Computed values

compound & space group & case & functional & remark & result \\
\hline
MnCu2Al Heusler alloy & Fm-3m & (110) surface, 8.3 Å film & DFT-PBEsol & - & DOS near E$_{F}$ (about ±0.2 eV) 0.526 states/eV per atom; largest local spin magnetic moment μ$_{spin}$ 3.793 μ_B \\
Pd$_{2}$AsTe & P$\bar{6}$m2 & (11$\bar{2}$0)-oriented surface, 4.0 Å film & DFT-r2SCAN & doubtful & DOS near E$_{F}$ (about ±0.2 eV) 0.710 states/eV per atom \\
NbAuAl & P$\bar{6}$m2 & (11$\bar{2}$0)-oriented surface, 13.1 Å film & DFT-PBEsol & - & DOS near E$_{F}$ (about ±0.2 eV) 0.630 states/eV per atom \\
Y$_{2}$Pt$_{2}$In$_{3}$ & C2/m & (001)-oriented surface, 6.8 Å film & HISS & - & DOS near E$_{F}$ (about ±0.2 eV) 0.484 states/eV per atom \\
YScSe2 & R3m & (11-20) surface, 3.8 Å film & DFT-r2SCAN & - & DOS near E$_{F}$ (about ±0.2 eV) 0.824 states/eV per atom \\
Zr$_{2}$PdAl$_{3}$ & P6$_{3}$/mmc & (10$\bar{1}$0)-oriented surface, 4.6 Å film & DFT-r2SCAN & - & DOS near E$_{F}$ (about ±0.2 eV) 0.963 states/eV per atom \\
BaAu$_{4}$As$_{2}$ & C2/m & (100)-oriented surface, 8.0 Å film & r2SCAN+D3(BJ)-ATM+SOC & - & DOS near E$_{F}$ (about ±0.2 eV) 0.197 states/eV per atom \\
α-tungsten monoboride & - & - & DFT-HSE06 & - & DOS near E$_{F}$ (about ±0.2 eV) 0.241 states/eV per atom \\
Au8CuGe2 & C2/m & (010) surface, 5.3 Å film & HISS & - & DOS near E$_{F}$ (about ±0.2 eV) 0.212 states/eV per atom \\
Sr$_{4}$Ca$_{3}$ & - & thin (110)-oriented layer, about 10 Å thick ({110} on the underlying cubic axes), with Ba for the outermost Ca & DFT-r2SCAN & - & DOS near E$_{F}$ (about ±0.2 eV) 1.374 states/eV per atom \\
Zr$_{4}$CuSe$_{4}$S$_{4}$ & F$\bar{4}$3m & (001)-oriented surface, 10.4 Å film & DFT (LDA) & - & DOS near E$_{F}$ (about ±0.2 eV) 0.310 states/eV per atom \\
Hf4MnRh3 & P4/mmm & (110) surface, 4.5 Å film & DFT-r2SCAN & - & DOS near E$_{F}$ (about ±0.2 eV) 0.759 states/eV per atom; spin polarisation near the Fermi level -21.94 %; largest local spin magnetic moment μ$_{spin}$ 3.416 μ_B \\
Ta$_{5}$Ru$_{6}$Cu & Immm & (001)-oriented surface, 6.6 Å film & DFT-PBEsol & - & DOS near E$_{F}$ (about ±0.2 eV) 0.911 states/eV per atom \\
Sr$_{3}$Au$_{4}$Cu$_{2}$ & C2/m & (001)-oriented surface, 8.4 Å film & DFT-PBEsol & doubtful & DOS near E$_{F}$ (about ±0.2 eV) 0.359 states/eV per atom \\
NbPdGa & I4mm & (110)-oriented surface, 8.2 Å film & DFT-PBEsol & - & DOS near E$_{F}$ (about ±0.2 eV) 0.672 states/eV per atom \\
RuAl$_{12}$ & Im$\bar{3}$ & (001)-oriented surface, 11.2 Å film & DFT-r2SCAN & - & DOS near E$_{F}$ (about ±0.2 eV) 0.336 states/eV per atom \\
hcp elemental ruthenium & - & (10$\bar{1}$1)-oriented surface, 4.1 Å film & DFT (LDA) & - & DOS near E$_{F}$ (about ±0.2 eV) 1.139 states/eV per atom \\
V$_{4}$Pd & Fmmm & (100)-oriented surface, 10.7 Å film & DFT-r2SCAN & - & DOS near E$_{F}$ (about ±0.2 eV) 1.197 states/eV per atom \\
BaCoF$_{6}$ & R$\bar{3}$m & (11$\bar{2}$0)-oriented surface, 7.3 Å film & DFT-PBEsol & - & DOS near E$_{F}$ (about ±0.2 eV) 0.882 states/eV per atom; spin polarisation near the Fermi level -99.98 %; largest local spin magnetic moment μ$_{spin}$ 0.750 μ_B \\
CoCuSn4 & - & (11-20) film, about 9 Å thick ({110} on the underlying cubic axes) & DFT-HSE06 & doubtful & DOS near E$_{F}$ (about ±0.2 eV) 0.253 states/eV per atom \\
Ce$_{2}$Ru$_{2}$Al & Cmce & - & r2SCAN+SOC & - & DOS near E$_{F}$ (about ±0.2 eV) 1.355 states/eV per atom \\
tungsten diarsenide & C2/m & (010)-oriented surface, 8.2 Å film & DFT-PBEsol & - & DOS near E$_{F}$ (about ±0.2 eV) 0.533 states/eV per atom \\
Ni$_{3}$Ag$_{3}$Sn$_{2}$ & R$\bar{3}$m & (11$\bar{2}$0)-oriented surface, 6.5 Å film & DFT-PBEsol & doubtful & DOS near E$_{F}$ (about ±0.2 eV) 0.585 states/eV per atom \\
silver copper tin selenide Ag2CuSnSe4 & I-42m & (100) slab, 5.7 Å thick layer & BEEF-vdW & - & DOS near E$_{F}$ (about ±0.2 eV) 0.549 states/eV per atom \\